(0001) Ag4In surface (space group R-3m), 11.7 Å thick layer by r2SCAN+SOC (remark: doubtful: it includes the strain energy of another functional's geometry) -> surface energy 0.99 J m-2
(110) MgNi2Ga surface (space group P4/mmm), 4.1 Å thick layer by HISS+SOC (remark: doubtful: it includes the strain energy of another functional's geometry) -> surface energy 1.37 J m-2
(11-20) RhCu3Al6 surface (space group P3m1), 6.2 Å thick layer by r2SCAN meta-GGA -> surface energy 1.43 J m-2
(100) BeZn4Se3Te2 surface (space group Imm2), 8.1 Å thick layer by DFT-LDA (remark: doubtful: it includes the strain energy of another functional's geometry) -> surface energy 0.45 J m-2
(100) Mn2Ga5 surface (space group P4/mbm), 4.3 Å thick layer by r2SCAN+rVV10 (remark: doubtful: it includes the strain energy of another functional's geometry) -> surface energy 1.34 J m-2
(101) LaTi2Ga4 surface (space group I4/mmm), 12.7 Å thick layer by HSE06 hybrid DFT (remark: doubtful: it includes the strain energy of another functional's geometry) -> surface energy 1.34 J m-2
(110) NpSb2 surface (space group Cmce), 4.3 Å thick layer by DFT (PBEsol) -> surface energy 0.73 J m-2
(100) CaPd4In2 surface (space group P42/mnm), 3.9 Å thick layer by DFT (PBEsol) -> surface energy 1.34 J m-2
TiNbMoZn (space group P4mm), (110) surface, 4.6 Å film by BEEF-vdW (remark: doubtful: it includes the strain energy of another functional's geometry) -> surface energy 2.06 J m-2
(001) K2Pd3Te4 surface (space group Fmmm), 20.2 Å thick layer by HSE06 hybrid DFT -> surface energy 0.06 J m-2
(010) Mg2CdO3 surface (space group Cc), 15.1 Å thick layer by r2SCAN meta-GGA -> surface energy 1.25 J m-2
Ni5Al (space group P-62m), (10-10) surface, 14.9 Å film by EAM (force field) -> surface energy 2.13 J m-2
(110) Y5GaAl4 surface (space group P4/mmm), 10.1 Å thick layer by HISS (remark: doubtful: it includes the strain energy of another functional's geometry) -> surface energy 1.15 J m-2
BeTl2SiTe4 (space group I-42m), (100) surface, 8.3 Å film by HISS+SOC (remark: doubtful: it includes the strain energy of another functional's geometry) -> surface energy 0.16 J m-2
Ba2SnTe3 (space group P-3m1), (11-20) surface, 11.9 Å film by r2SCAN meta-GGA -> surface energy 0.44 J m-2
CsBaIrH6 (space group F-43m), (110) surface, 11.7 Å film by rSCAN (remark: doubtful: it includes the strain energy of another functional's geometry) -> surface energy 0.23 J m-2
(11-20) CaRuGa2 surface (space group R-3m), 10.5 Å thick layer by TM (remark: doubtful: it includes the strain energy of another functional's geometry) -> surface energy 1.51 J m-2
(010) In2Al3PAs4 surface (space group Cm), 8.2 Å thick layer by MACE-MPA-0 (machine-learned potential) -> surface energy 0.55 J m-2
(100) Cd2OSe surface (space group Pnma), 6.0 Å thick layer by r2SCAN meta-GGA -> surface energy 0.34 J m-2
Sc3Zn2Ga (space group P-3m1), (11-20) surface, 9.3 Å film by r2SCAN meta-GGA -> surface energy 1.43 J m-2
(100) MgPd5Zn2 surface (space group I4/mmm), 10.2 Å thick layer by PET-OMAD-S (machine-learned potential) -> surface energy 1.53 J m-2
TaPd (space group P4/nmm), (100) surface, 8.2 Å film by rVV10 (remark: doubtful: it includes the strain energy of another functional's geometry) -> surface energy 2.63 J m-2
GaAl3P3As (space group P3m1), (11-20) surface, 9.7 Å film by TM (remark: doubtful: it includes the strain energy of another functional's geometry) -> surface energy 0.84 J m-2
(100) tetragonal CsAuBr3 perovskite surface (space group I4/mmm), 7.6 Å thick layer by DFT (PBEsol) -> surface energy 0.13 J m-2
(100) Ag3AsS4 surface (space group I-42m), 11.3 Å thick layer by DFT (PBEsol) -> surface energy 0.36 J m-2
(010) Sc6NiZn5 surface (space group Cmmm), 6.9 Å thick layer by r2SCAN+rVV10 -> surface energy 1.67 J m-2
(010) Y3GaSe2 surface (space group Immm), 8.6 Å thick layer by HSE06 hybrid DFT (remark: doubtful: it includes the strain energy of another functional's geometry) -> surface energy 0.72 J m-2
(100) stannite CuZn2InS4 surface, 10.8 Å thick layer by HSE06 hybrid DFT (remark: doubtful: it includes the strain energy of another functional's geometry) -> surface energy 0.98 J m-2
CaLa2As2 (space group P4/mbm), (100) surface, 4.0 Å film by DFT (PBEsol) -> surface energy 1.24 J m-2
(110) Zr4FeGa surface (space group P4/mcc), 13.7 Å thick layer by HISS (remark: doubtful: it includes the strain energy of another functional's geometry) -> surface energy 1.57 J m-2
(100) Sr2MgZnBi4 surface (space group I-4m2), 9.1 Å thick layer by r2SCAN+SOC (remark: doubtful: it includes the strain energy of another functional's geometry) -> surface energy 0.48 J m-2
(11-20) Sr2Ag2PBi surface (space group P3m1), 4.6 Å thick layer by N12 (remark: doubtful: it includes the strain energy of another functional's geometry) -> surface energy 0.48 J m-2